Simulation summary

Compound; Space group; Functional; S-wave velocity of the polycrystalline material [km/s]; Debye temperature from elastic constants [K]
ZnCd5Se3Te2S; Pm; PET-MAD-S 1.6 (machine-learned potential); 1.722; 187.0
ZnCuAl4O8; F-43m; MACE-MPA-0 (machine-learned potential); 4.420; 687.0
Fe3Pt2Pd; P4/mmm; GGA-PBEsol; 2.763; 387.1
WRhPt; Imm2; GGA-PBEsol; 2.955; 401.8
Ag2IrCu21; P2/m; PET-MAD-S 1.6 (machine-learned potential); 2.302; 334.6
K2Li3Br5; C2/m; GGA-PBEsol; 1.695; 188.7
Zr3MoW; Cmcm; PET-MAD-S 1.6 (machine-learned potential); 1.269; 158.3
Sr8Si3GeO16; P1; rigid-ion Morse (force field); 2.803; 378.6
Sr6Hg4Sn3Ge; C2; PET-MAD-S 1.6 (machine-learned potential); 1.786; 186.2
Hg3CdSeSTe2; Pm; Stillinger-Weber (force field); 1.558; 167.7
La3Al4; Immm; GGA-PBEsol; 1.772; 198.5
LaLu3Cr4C2Si4; Amm2; PET-OMat-S (machine-learned potential); 3.119; 405.6